DFT results

PBEsol run on IrRh2Ga3 in P4/mmm finished: formation energy from the elements = -0.6 eV atom⁻¹
PET-MAD-S 1.6 (machine-learned potential) run on Pd5Al in C2/m finished: formation energy from the elements = -0.4 eV atom⁻¹
vdW-DF2 run on SrZnF4 in I41/a finished: formation energy from the elements = -3.4 eV atom⁻¹
PBEsol run on AgCdScSe3 in Cm (remark: doubtful) finished: orientationally averaged electronic relative permittivity ε_r,∞ = 7.550, orientationally averaged refractive index in the long-wavelength limit = 2.748
PBEsol+DMFT run on Cu3As2O8 in P-1 (remark: not the ground state) finished: highest long-lived on-site d-electron moment in the paramagnetic (PM) phase = 0.919 μB, maximum instantaneous local moment of a d shell = 0.968 μB
PET-MAD-S 1.6 (machine-learned potential) run on La2PtAl in Amm2 (remark: without LO-TO splitting) finished: top zone-centre optical mode = 253 1/cm
PBEsol run on Rh2AgSn in Fm-3m finished: elastic stiffness constant C44 = 98.31 GPa, orientationally averaged unscreened plasma frequency = 4.945 eV, directionally averaged resistivity–mean free path product = 14.58 10⁻¹⁶ Ω m², Poisson's ratio from the Hill-averaged bulk and shear moduli = 0.352, polycrystalline longitudinal sound velocity = 4.892 km/s, aggregate shear-wave velocity V_S = 2.337 km/s
r2SCAN run on Ti2VSi3 in Amm2, external pressure of 8 GPa (remark: without LO-TO splitting) finished: top zone-centre optical mode = 444 1/cm
r2SCAN run on MnCo2Sn3 in Cmmm finished: lowest Γ-point phonon frequency excluding acoustic modes (imaginary reported as negative) = 90.57 1/cm
PBEsol run on WRhPt in Imm2 finished: mean density of states in a window of roughly ±0.2 eV centred on E_F = 0.588 states/eV per atom, mean Fermi velocity ⟨v_F⟩ = 5.711 10⁵ m/s, Voigt–Reuss–Hill shear modulus = 159.4 GPa, E_VRH = 410.1 GPa, orientationally averaged unscreened plasma frequency = 6.381 eV, directionally averaged resistivity–mean free path product = 8.140 10⁻¹⁶ Ω m²
r2SCAN run on GaAl3P3As in Pmm2 finished: aggregate shear-wave velocity V_S = 4.044 km/s, Debye temperature from elastic constants = 484.6 K
PBEsol run on Sr2Ca4TeS5 in C2 (remark: doubtful) finished: average electron effective mass = 0.39 m₀
PET-OMAD-S (machine-learned potential) run on Ti2PtAgAl2 in P-6m2 (remark: without LO-TO splitting) finished: top zone-centre optical mode = 325 1/cm
mBJ run on Sc2InAlN4 in Pm finished: average electron effective mass = 0.33 m₀
HSE06 run on InAl4SbAs4 in R3m, -0.5% biaxial strain in the (11-20) plane finished: calculated bandgap energy = 1.4 eV
PBEsol run on Cd5HgSe6 in P3m1 (remark: without LO-TO splitting) finished: top zone-centre optical mode = 196 1/cm